Within r²SCAN, interstitial C in TiV2C2 [Immm] is found to have a binding energy (BE) of one additional C atom of 0.94 eV, a volume occupied by a single inserted C atom of -0.5 Å3 and a net cell magnetic moment change ΔM for one added C atom of 0.00 μ_B.
alpha-Cl5Mo was studied in r2SCAN+U+rVV10, where its D_calc equals 3.02 g/cc and its formation energy ΔE_cp relative to the most competing phases equals -12 meV per atom. When it is measured, the density is 2.93 g/cm³ (monoclinic, 298 K).
La5PSe4 [I4/mmm] was studied in r2SCAN+rVV10, where its atomic volume equals 28.0 Å^3/atom.
Within r2SCAN+rVV10, NaSr2Ta3O9 (sodium strontium tantalum oxide) [P-3m1] is found to have a shear modulus of 103 GPa and an E-modulus of 265 GPa.
Within r²SCAN, Gd8Ga7AlO24 (gadolinium gallium aluminum oxide) [P-1] is found to have an enthalpy of formation of -3.02 eV/atom.
ordered Sn0.5Ge0.5O2 (1 0 0) [P-42_1m] was studied in r2SCAN+rVV10, where its surface energy equals 1.50 J m⁻².
Within HSE06 with spin-orbit coupling, MgIn2N2 (magnesium indium nitride) [R-3m] is found to have a theoretical E_g of 1.06 eV.
ordered Hf0.5Zr0.5 (0001) [P-6m2] was studied in the study of adsorption in HSE06+D4 (starting from r2SCAN's structures) (remark: on one of two sides that nearly tie), where its adsorption energy E_ads of CO calculated using HSE06 with the D4 dispersion correction equals -3.724 eV.
AsCa8Ge7O24 [P-1] was studied in GGA-PBEsol, where its bulk modulus K equals 181 GPa.
V6FeGa intermetallic [Pm-3] was studied in r²SCAN, where its bulk modulus K equals 174 GPa.
LaP3O9 [C2221] was studied in HSE06 with spin-orbit coupling where it matters, over all directions, where its electron band mass equals 0.58 mₑ.
pyrite-type CdS2 (5 1 1) [Pa-3] was studied in r²SCAN (remark: may be polar), where its surface energy equals 0.49 J m⁻².
Sr2CuO3 [Immm] was studied in r²SCAN, where its D_calc equals 5.48 g/cc, its formation energy ΔE_cp relative to the most competing phases equals -32 meV per atom and its crystal binding energy relative to isolated atoms equals 4.99 eV/atom.
Within r²SCAN, CaAu2O4 [I41/a] is found to have a shear modulus of 53 GPa and an E-modulus of 138 GPa.
Within r2SCAN+rVV10, MgO6P2 [C2/c] is found to have an enthalpy of formation of -2.63 eV/atom.
Within r²SCAN, NiRuGa2 intermetallic [P4/mmm] is found to have a total magnetic moment per atom of 0.00 μ_B/atom.